{"compound": "InGaZnO4 (R3m) with Sb on 25% of the Zn sites (3.1×10²¹ cm⁻³)", "system": "crystal with Ga and Zn in separate layers, periodic array of neutral dopants, at the undoped r2SCAN lattice, site symmetry m, no spin-orbit coupling", "method": "TASK on r2SCAN geometries", "remark": "not checked against measurements; its carriers are neither clearly free nor bound; the valence band edge is ill-defined", "calculated in-gap impurity band centroid above the valence band edge [eV]": 1.31, "calculated lowest energy of the dopant-induced band in the gap, referenced to the top of the valence band [eV]": 0.62, "calculated energy above the VBM of the top of the impurity band in the bandgap [eV]": 1.58, "filling factor of the impurity band within the energy gap [%]": 100, "Sb site-projected character of the impurity band (IB) within the bandgap [%]": 31, "combined contribution of the sites adjacent to the Sb dopant to the in-gap defect band [%]": 52}
{"compound": "ZnO (P63mc) with Ge on 6.25% of the Zn sites (2.6×10²¹ cm⁻³)", "system": "periodic array of neutral dopants, at the undoped r2SCAN lattice, no spin-orbit coupling", "method": "TASK on r2SCAN geometries", "remark": "not checked against measurements", "calculated in-gap impurity band centroid above the valence band edge [eV]": 0.89, "calculated lowest energy of the dopant-induced band in the gap, referenced to the top of the valence band [eV]": 0.40, "calculated energy above the VBM of the top of the impurity band in the bandgap [eV]": 1.06, "filling factor of the impurity band within the energy gap [%]": 100, "Ge site-projected character of the impurity band (IB) within the bandgap [%]": 24, "combined contribution of the sites adjacent to the Ge dopant to the in-gap defect band [%]": 53}